Computed values

transition-state theory on r²SCAN+rVV10 gives the reaction O-[C5H13O2Si]* + Hf(MeCp)2Me(OMe) → O-Hf(MeCp)2(OMe)* + [C5H13O2Si]Me (Hf(MeCp)2Me(OMe) = methoxo(methyl)bis(methylcyclopentadienyl)hafnium) at a full inhibitor layer of trimethoxy(propyl)silane (bound by Si(nPr)(OMe)3 + H* → SiC5H13O2* + CH4O; 2.8 per nm²), less one molecule per cell, on OH-terminated amorphous SiO2 (4.1 OH nm⁻²) (lateral cell area 1.45 nm², under 10 Pa of gas) (remark: not checked against measurements; a spectator ligand has slipped on or left its metal; an unconfirmed saddle; one patch of a glass that a learned potential made; the slab has a lower form; with estimated vibrations) a log10 of the prefactor of the reaction from the adsorbed state in s⁻¹ at 250 °C of 12.0 and a log10 of the rate constant from the adsorbed state in s⁻¹ at 250 °C of -11.2.

transition-state theory on r²SCAN+rVV10 gives the reaction phenol → C6H5O* + H* (by C-H scission) on bare Ru(0001) (1.01 nm² cell, gas at 10 Pa) (remark: this method missed its lab check on sticking probabilities; with estimated vibrations) a log10 of the prefactor of the reaction from the adsorbed state in s⁻¹ at 250 °C of 12.8 and a log10 of the rate constant from the adsorbed state in s⁻¹ at 250 °C of 6.0.

transition-state theory on r²SCAN+rVV10 predicts that the reaction HfCl4 → HfCl3* + Cl* at a full inhibitor layer of methanesulfonic acid (bound by MeSO3H + OH* → CH3SO3* + H2O; 4.2 per nm²), less one molecule per cell, on OH-terminated amorphous HfO2 (6.7 OH nm⁻²) (lateral cell area 1.19 nm², under 10 Pa of gas) (remark: not checked against measurements; one patch of a glass that a learned potential made; the reference layer relaxed to a lower form; with estimated vibrations) has a log10 of the prefactor of the reaction from the adsorbed state in s⁻¹ at 250 °C of 12.1 and a log10 of the rate constant from the adsorbed state in s⁻¹ at 250 °C of 3.0.

transition-state theory on r²SCAN+rVV10 predicts that the reaction [C5H7O2]* + HfCp(NMe2)3 → NMe2* + [C5H7O2]Hf(C5H5)(NMe2)2* (HfCp(NMe2)3 = (cyclopentadienyl)tris(dimethylamido)hafnium) at a full inhibitor layer of acetylacetone (enol) (bound by Hacac → C5H7O2* + ½ H2; 2.7 per nm²) on clean (110) facet of W (lateral cell area 1.48 nm², under 10 Pa of gas) (remark: not checked against measurements; from a constrained structure, not a true saddle; with estimated vibrations) has a log10 of the prefactor of the reaction from the adsorbed state in s⁻¹ at 250 °C of 8.2 and a log10 of the rate constant from the adsorbed state in s⁻¹ at 250 °C of -35.2.

transition-state theory on r²SCAN+rVV10 gives the reaction [C5H7O2]* + MoO2Br2 → Br* + [C5H7O2]MoO2Br at a full inhibitor layer of acetylacetone (enol) (bound by Hacac + NH2* → C5H7O2* + NH3; 3.4 per nm²), less one molecule per cell, on a-Si3N4 with an areal density of 4.3 per nm² for NH2 and 4.3 per nm² for NH (lateral cell area 1.16 nm², under 10 Pa of gas) (remark: not checked against measurements; its edge-sharing tetrahedra may be unusually reactive; one patch of a glass that a learned potential made; the slab has a lower form; with estimated vibrations) a log10 of the prefactor of the reaction from the adsorbed state in s⁻¹ at 400 °C of 13.2 and a log10 of the rate constant from the adsorbed state in s⁻¹ at 400 °C of -7.9.